With LDA, we obtain for tetragonal perovskite SrHfO₃ an ε_∞ (isotropic average) of 4.457, a polarization-averaged long-wavelength refractive index of 2.111 and a refractive index difference n_e − n_o of 0.032. With PBEsol, we obtain for CsCaBr₂Cl (Cmmm, No. 65) an ε_∞ (isotropic average) of 3.066 and a polarization-averaged long-wavelength refractive index of 1.751. Calculations on LiTiRhPb (F4̄3m, No. 216) (with the lattice vectors of LiZrRhPb) with BLYP (remark: doubtful) yield an ε_∞ (isotropic average) of 28.78 and a polarization-averaged long-wavelength refractive index of 5.365. With r2SCAN, we obtain for RbTaF₆ (Fm3̄m, No. 225) an ε_∞ (isotropic average) of 1.656, a polarization-averaged long-wavelength refractive index of 1.287 and a refractive index difference n_e − n_o of 0.000. With PBEsol, we obtain for Ag₃NbS₂Se₂ (Cmm2, No. 35) an ε_∞ (isotropic average) of 5.760 and a polarization-averaged long-wavelength refractive index of 2.400. Calculations on BeCdSSe (Pmc2₁, No. 26) with LDA yield an ε_∞ (isotropic average) of 6.473 and a polarization-averaged long-wavelength refractive index of 2.544. Calculations on Sr₂LaTaSe₆ (R3̄, No. 148) with r2SCAN (remark: doubtful) yield an ε_∞ (isotropic average) of 8.536 and a polarization-averaged long-wavelength refractive index of 2.922. With r2SCAN, we obtain for SrMgO₂ (I4₁/amd, No. 141) an ε_∞ (isotropic average) of 3.456, a polarization-averaged long-wavelength refractive index of 1.859 and a refractive index difference n_e − n_o of -0.053. Calculations on HfZr₂GeO₈ (I4̄2m, No. 121) with PBEsol yield an ε_∞ (isotropic average) of 5.147, a polarization-averaged long-wavelength refractive index of 2.269 and a refractive index difference n_e − n_o of -0.098. Calculations on RaMgPH (P3m1, No. 156) (ε_biax = -0.5% in the (0001) plane) with AK13 yield an ε_∞ (isotropic average) of 5.579, a polarization-averaged long-wavelength refractive index of 2.362 and a refractive index difference n_e − n_o of -0.055. Calculations on CsKSb₂STe₂Se (P1, No. 1) with PBEsol yield an ε_∞ (isotropic average) of 7.387 and a polarization-averaged long-wavelength refractive index of 2.718. Calculations on GaAlP₂ (C2/m, No. 12) (P = 2 GPa) with PBEsol (remark: doubtful) yield an ε_∞ (isotropic average) of 12.01 and a polarization-averaged long-wavelength refractive index of 3.465.